SOGGA gives a Pt substitutional on Co in L21 FeCo$_2$Ge (1 out of 16) a mean density of states in a window of roughly ±0.4 eV centred on E$_F$ of 1.135 states/eV per atom, a total magnetic moment per cell of 42.22 μB and a largest local magnetic moment (spin contribution) of 2.756 μB. PBEsol predicts that Hf$_2$WSi$_3$C$_6$ [P3m1] has a mean density of states in a window of roughly ±0.4 eV centred on E$_F$ of 0.219 states/eV per atom. HSE06 predicts that Ti$_5$Al$_{11}$ [P4mm] has a mean density of states in a window of roughly ±0.4 eV centred on E$_F$ of 0.307 states/eV per atom. r²SCAN gives Co$_3$Ni$_5$ [Cmmm] a mean density of states in a window of roughly ±0.4 eV centred on E$_F$ of 0.905 states/eV per atom, a spin polarization near E$_F$ of -70.83 %, an isotropic shear modulus μ (Hill approximation) of 76.76 GPa, a polycrystalline Young's modulus (Hill) of 206.2 GPa, a largest local magnetic moment (spin contribution) of 2.010 μB and a Poisson's ratio (Hill) of 0.343. PBEsol predicts that Sc$_2$RhIn$_8$ [P4/mmm] has a mean density of states in a window of roughly ±0.4 eV centred on E$_F$ of 0.393 states/eV per atom. PBEsol gives a Si substitutional on Ge (site 2 of 4) in La$_2$NiCuGe$_4$ [C2] (1 out of 16) a mean density of states in a window of roughly ±0.4 eV centred on E$_F$ of 0.357 states/eV per atom. r²SCAN gives Ca$_6$LaTe$_8$ [I4/mmm] a mean density of states in a window of roughly ±0.4 eV centred on E$_F$ of 0.390 states/eV per atom. optB88-vdW gives V3P [Pm-3n] a mean density of states in a window of roughly ±0.4 eV centred on E$_F$ of 0.842 states/eV per atom. rVV10 predicts that Cl substituting for Te (site 1 of 7) in TiMo3STe7 [Pm] (1 in 14) has a mean density of states in a window of roughly ±0.4 eV centred on E$_F$ of 0.603 states/eV per atom. AM05 predicts that N substituting for C in Nb4AuSiC2 [P-6m2] (1 in 8) has a mean density of states in a window of roughly ±0.4 eV centred on E$_F$ of 0.493 states/eV per atom. r²SCAN gives an In substitutional on Sn (next to 1 Ag and 5 Sb) in AgSn$_5$Sb$_4$ [Fmmm] (1 out of 15) a mean density of states in a window of roughly ±0.4 eV centred on E$_F$ of 0.451 states/eV per atom. r2SCAN+D3(BJ) gives a neutral Ga-on-Sc antisite in Y$_2$ScGaN [P4/mmm] (30-atom supercell) a mean density of states in a window of roughly ±0.4 eV centred on E$_F$ of 0.426 states/eV per atom. PBEsol predicts that a Sb substitutional on Pd (site 1 of 2) in Pd$_3$NiSe$_4$ [P4$_2$/m] (1 out of 12) has a mean density of states in a window of roughly ±0.4 eV centred on E$_F$ of 0.253 states/eV per atom. HSE06 gives LaCo$_2$BP [I4mm] a mean density of states in a window of roughly ±0.4 eV centred on E$_F$ of 0.349 states/eV per atom. HSE06 predicts that niobium monocarbide [P6$_3$/mmc] has a mean density of states in a window of roughly ±0.4 eV centred on E$_F$ of 0.320 states/eV per atom. r2SCAN+rVV10 predicts that a Ti substitutional on Cr in CrCo$_2$Zn$_2$ [I4/mmm] (1 out of 5) has a mean density of states in a window of roughly ±0.4 eV centred on E$_F$ of 0.662 states/eV per atom.